Computed values

According to r2SCAN, Y6AlS4 (space group Cmcm) has an absorption cross section per particle volume (C_abs/V) for a small sphere immersed in water, 400 to 700 nm of 33 μm²/μm³ and an absorption cross section per particle volume (C_abs/V) for a small sphere immersed in water, 700 to 1350 nm of 7.4 μm²/μm³.